Calculated properties

At the r²SCAN level, an O atom (bonded to 2 In and 1 Zn; 2.97 Å from the defect) at an O vacancy (charge +2; the missing O was bonded to 2 In and 2 Zn; nearest metals In at 2.2 Å, In at 2.4 Å, Zn at 2.7 Å, Zn at 2.9 Å and Zn at 3.1 Å) in amorphous InGaZnO4 (cooled at 270 K/ps) (remark: not checked against measurements; a learned potential made the glass; without the cell's charged background, about 0.2 eV higher per unit of positive charge; with the core hole its sign may differ) shows an O 1s XPS binding energy shift (initial-state approximation) referenced to the mean of all O sites in the defect-free film of 0.16 eV and an initial-state ΔBE(O 1s) vs. the same atom without the defect of 0.51 eV.